{"formula": "perovskite calcium hafnium oxide", "xc": "r2SCAN meta-GGA", "net magnetic moment [μB/atom]": 0.00}
{"formula": "rhombohedral CsSbO3", "sg": "R-3", "xc": "r2SCAN+rVV10", "net magnetic moment [μB/atom]": 0.00}
{"formula": "D03 Fe3Ga", "sg": "Fm-3m", "xc": "DFT (PBEsol)", "net magnetic moment [μB/atom]": 1.47}
{"formula": "wurtzite gallium(III) arsenide", "xc": "r2SCAN+rVV10", "net magnetic moment [μB/atom]": 0.00}
{"formula": "rhombohedral KIrF6 (potassium hexafluoroiridate(V))", "sg": "R-3", "xc": "r2SCAN meta-GGA", "net magnetic moment [μB/atom]": 0.00}
{"formula": "hexagonal Sc2CSb", "sg": "P63/mmc", "xc": "r2SCAN+rVV10", "net magnetic moment [μB/atom]": 0.00}
{"formula": "MgHgZn2Se4", "sg": "I-42m", "xc": "r2SCAN meta-GGA", "net magnetic moment [μB/atom]": 0.00}
{"formula": "orthorhombic RbSn3As3", "sg": "Pnma", "xc": "r2SCAN+rVV10", "net magnetic moment [μB/atom]": 0.00}